compound; system; theory; remark; result
Hf(OtBu)4 adsorbed on TiN(111), with a full layer of NH in the places of the next N; coverage 0.68 per nm², intact; r2SCAN+rVV10; an idealized termination; "net Bader charge on the adsorbate -0.01 e; work function change on adsorption -0.28 eV"
benzotriazole adsorbed on α-cristobalite SiO2(101) with 2.4 OSiMe3 and 2.4 OH per nm²; coverage 0.61 per nm², intact; r2SCAN+rVV10; "distant slab atoms move, so it may depend on the cell's size; one of several forms of this termination"; "net Bader charge on the adsorbate 0.04 e; vacuum level shift on adsorption -0.16 eV"
NH2NH adsorbed on Mo(110) already carrying 2.7 CH2CHCH2 adsorbates per square nanometre; 1.12 nm² cell; rev-vdW-DF2; -; "net Bader charge on the adsorbate -0.54 e; work function change on adsorption -0.47 eV; highest harmonic wavenumber of the adsorbate 3329 cm-1"
acetic acid adsorbed on fluorinated α-Al2O3(0001), with 15.3 bridging F per nm²; coverage 0.73 per nm², intact; r2SCAN+rVV10; -; "net Bader charge on the adsorbate 0.01 e; vacuum level shift on adsorption -0.07 eV"
Ru(chd)(CO)2 adsorbed on Ru(10-15); chd: 1,3-cyclohexadiene; rev-vdW-DF2; some starts fell apart, so it may be short-lived; "net Bader charge on the adsorbate -0.90 e; work function change on adsorption (one adsorbate per 1.69 nm²) -0.21 eV; highest harmonic wavenumber of the adsorbate 3058 cm-1"
(CH3)3CN adsorbed on Si-terminated tetragonal MoSi2(112) precovered with 16.9 Si per nm²; 1.24 nm² cell; rev-vdW-DF2; "the surface itself rearranges; the layer rearranges into a lower form than its reference"; "net Bader charge on the adsorbate -1.48 e; work function change on adsorption -0.45 eV; highest harmonic wavenumber of the adsorbate 3007 cm-1"
GeH4 on the bare NiAl(110) surface; coverage 1.08 per nm², intact; r2SCAN+rVV10; at best metastable, as a reacted form is lower in r2SCAN+rVV10; "net Bader charge on the adsorbate -0.03 e; work function change on adsorption -0.12 eV"
CH3CH2C/θ-CuAl2(001) (Al-terminated); -; rev-vdW-DF2; -; "net Bader charge on the adsorbate -1.98 e; work function change on adsorption (one adsorbate per 1.46 nm²) -0.05 eV; highest harmonic wavenumber of the adsorbate 2992 cm-1"